Simulation summary

V_O defect in the interface region of GeO2 on Ge(001) (5.1 Å into the amorphous GeO2 from interface 2, total charge 0, reaction: Ge-Ge + HF → Ge-F + H-Ge) was studied in RPBE (remark: one path at one site in one model; may include a change elsewhere in the stack; not checked against measurements), where its energy change from the isolated neutral site and gaseous HF to the initial state equals -0.01 eV, its ΔETS vs. neutral site + HF(g) equals 1.15 eV and its final-state energy, EFS, with the bare neutral site and HF in the gas phase as the energy zero equals -0.49 eV. Within r2SCAN+rVV10, a regular Si-N bond near the interface of nitrided SiO2 on the polar faces of 4H-SiC (1.6 Å into the amorphous SiO2 from interface 1, the Si face, (0001), of 4H-SiC against nitrided SiO2, total charge 0, reaction: Si-N + HF → Si-F + H-N) (remark: one path at one site in one model; may include a change elsewhere in the stack; not checked against measurements) is found to have an energy change from the isolated neutral site and gaseous HF to the initial state of -0.55 eV, a ΔETS vs. neutral site + HF(g) of 0.66 eV and a final-state energy, EFS, with the bare neutral site and HF in the gas phase as the energy zero of -0.64 eV.